* SnGeSb4Se4Te4 (space group Cm): rVV10 mean spacing of the layers 13.59 Å
* GeBiSbTe4 (space group Cm): rev-vdW-DF2 mean spacing of the layers 13.88 Å
* triclinic AuH$_{4}$CoO$_{4}$ (space group #2), isolated sheet, number of layers: 2: rVV10 (remark: doubtful: the cells may differ in a second way, such as a distortion that only some of them made, so their differences needn't come from the stated change) mean spacing of the layers 4.851 Å
* monoclinic ordered Sb$_{2}$S$_{1.5}$Te$_{1.5}$ (space group #8): PBE+D3(BJ) mean spacing of the layers 9.720 Å
* SnSSe (space group P21/m): PBE+D3(BJ) mean spacing of the layers 5.940 Å
* monoclinic InGaSeTe (space group #8): PBE+D3(BJ) mean spacing of the layers 8.346 Å
* monoclinic Sn$_{3}$PtSe$_{8}$ (space group #12): rev-vdW-DF2 mean spacing of the layers 5.885 Å
* monoclinic WMo2ReS8 (space group Pm): PBE+D3(BJ) mean spacing of the layers 5.993 Å
* monoclinic In$_{3}$Ga$_{3}$S$_{2}$Se$_{4}$ (space group #8): PBE+D3(BJ) mean spacing of the layers 8.062 Å
* monoclinic ordered WS$_{0.25}$Se$_{1.75}$ (space group #8): r2SCAN+D3(BJ) mean spacing of the layers 6.511 Å
* NbMoS3Se (space group Cm): PBE+D3(BJ) mean spacing of the layers 5.941 Å
* monoclinic Cu$_{2}$WS$_{2}$Se$_{2}$ (space group #3): PBE+D3(BJ) mean spacing of the layers 5.245 Å
* monoclinic HfPtSe$_{2}$Te$_{2}$ (space group #6): PBE+D3(BJ) mean spacing of the layers 6.136 Å
* monoclinic FeNiCl$_{4}$ (space group #12): rev-vdW-DF2 mean spacing of the layers 5.724 Å
* monoclinic InSb$_{3}$Se$_{3}$Te$_{3}$ (space group #6): PBE+D3(BJ) mean spacing of the layers 9.570 Å
* monoclinic CoMoS$_{2}$Se$_{2}$ (space group #8): rev-vdW-DF2 mean spacing of the layers 5.979 Å
* SnPtS4 (space group C2/m): r2SCAN+D3(BJ) mean spacing of the layers 5.654 Å
* monoclinic MnFeCl$_{4}$ (space group #12): rev-vdW-DF2 mean spacing of the layers 5.807 Å
* monoclinic Ta$_{2}$PdS$_{6}$ (space group #12): PBE+D3(BJ) mean spacing of the layers 5.687 Å
* monoclinic NbWS$_{4}$ (space group #12): PBE+D3(BJ) mean spacing of the layers 5.967 Å
* monoclinic SnPtS$_{2}$Se$_{2}$ (space group #6): PBE+D3(BJ) mean spacing of the layers 5.338 Å
* monoclinic TaWMoS$_{6}$ (space group #8): PBE+D3(BJ) mean spacing of the layers 5.903 Å
* monoclinic Hf$_{2}$VS$_{6}$ (space group #12): PBE+D3(BJ) mean spacing of the layers 5.689 Å
* monoclinic ordered SnS$_{0.5}$Se$_{1.5}$ (space group #12): PBE+D3(BJ) mean spacing of the layers 5.978 Å
* CrNbS2Se2 (space group P2/m): rev-vdW-DF2 mean spacing of the layers 5.957 Å
* TiVS4 (space group P2/m): PBE+D3(BJ) mean spacing of the layers 5.555 Å
* monoclinic IrBr$_{3}$ (space group #12): r2SCAN+D3(BJ) mean spacing of the layers 6.020 Å
* monoclinic ordered W$_{0.5}$Mo$_{0.5}$Se$_{2}$ (space group #12): r2SCAN+D3(BJ) mean spacing of the layers 6.517 Å
* monoclinic ordered In$_{0.5}$Ga$_{0.5}$Se (space group #8): r2SCAN+D3(BJ) mean spacing of the layers 4.745 Å
* monoclinic LiInBr$_{2}$I$_{2}$ (space group #10): PBE+D3(BJ) mean spacing of the layers 6.594 Å
* MoSTe (space group Cm): PBE+D3(BJ) mean spacing of the layers 6.625 Å
* monoclinic TaSnSe$_{4}$ (space group #12): PBE+D3(BJ) mean spacing of the layers 5.969 Å